Computed values

- Sr4RhO6 (R-3c), (11-20) facet, top layer 2 Sr, then 2 O, from the bulk band edges: HSE06 E_vac − E_CBM 2.31 eV
- Sr4Cu2Fe3O8Se2 (I4/mmm), (101) facet, top layer Fe2O2, then 2 O, Fe2O2 and 2 O and, on the other side, top layer 2 Se, then 2 Cu: r2SCAN surface energy averaged over both terminations 0.89 J/m2, directionally averaged mean tensile surface stress f 1.5 N/m